Calculated properties

formula; system; method; remark; Gibbs free energy of the reactant complex relative to the separated reactants at 25 °C [kJ/mol]; Gibbs free energy of the first transition state (Si-O bond formation) relative to the separated reactants at 25 °C [kJ/mol]; ΔG of the adduct intermediate with respect to the separate reactants at 25 °C [kJ/mol]; free energy of the second transition state (Si–O bond breaking) relative to the isolated reactants at 25 °C [kJ/mol]; product-complex free energy at 25 °C, referenced to the free reactants [kJ/mol]
Si-O bond breaking by OH⁻(aq) in SiO2 modeled as a Si(OH)3-OSiH3 cluster; no further explicit waters, etchant at 1 mol/L, associative path; PBE0-D3(BJ)/SMD//B3LYP-D4; "this method missed its lab check; with so few waters the separated reactants lie too high, so the etchant seems too reactive"; -56.0; 2.6; -42.5; -21.9; -55.9